First-principles data

* SrCa$_7$ (P$\bar{6}$m2, No. 187): PBEsol bulk modulus 17 GPa
* Zn$_2$SeTe (P$\bar{4}$m2, No. 115): PBE+D4 volume 26 A^3/atom
* tetragonal CuZr$_2$, (001) surface plane, thickness t = 5.5 Å: r2SCAN theoretical E$_{gap}$ 0.0 eV; vs experiment: bulk CuZr2 (I4/mmm): band gap 0 eV (a metal, no gap)
* BaSnO$_2$ (P2$_1$/c, No. 14), (010) surface plane, thickness t = 16.4 Å: SevenNet-l3i5 (machine-learned potential) surface energy 0.1 J/m^2
* Hf$_2$NbN$_3$ (Cmcm, No. 63), (001) surface plane, thickness t = 6.7 Å: LDA theoretical E$_{gap}$ 0.0 eV
* SiH (P-3m1), sheet, 1 layer: LDA cleavage energy E$_{cl}$ 0.1 J/m^2
* SrCuP (P6$_3$/mmc, No. 194), neutral V$_{P}$ defect, 24-atom host supercell, chemical potentials taken from the elemental phases: PBE (remark: doubtful: it includes the strain energy of another functional's geometry) E$_f$ 3.5 eV
* alpha-quartz GeO2 (P3121), (0001) surface, 5.7 Å film: PBEsol distance between the top and bottom atomic planes of the slab 4.820 Å
* Pt3TeSSe4 (Cm), (010) surface, 7.6 Å film: PBEsol E$_{vac}$ − E$_F$ 5.0 eV
* Ba2SrTi3O9 (Cmmm): HSE06 theoretical E$_{gap}$ 3.2 eV
* ZrFePdSi2 (I-4m2): PBE formation energy from the elements -0.7 eV/atom
* La5Sn3I (P63/mcm): LDA (remark: doubtful: it includes the strain energy of another functional's geometry) formation energy from the elements -0.9 eV/atom
* Li$_2$AgAuO$_2$ (Fmmm, No. 69), neutral V$_{Au}$ defect, 36-atom host supercell, chemical potentials taken from the elemental phases: r2SCAN (remark: doubtful: it includes the strain energy of another functional's geometry) E$_f$ 1.1 eV
* M'-lutetium orthotantalate (P2/c, No. 13), (010) surface plane, thickness t = 10.8 Å: PBE electron affinity χ 3.4 eV
* chalcopyrite cadmium tin diphosphide: r2SCAN volume 26 A^3/atom
* Mo$_3$TlTe$_3$ (P6$_3$/m, No. 176), (0001) surface plane, thickness t = 4.6 Å: SevenNet-l3i5 (machine-learned potential) surface energy 0.6 J/m^2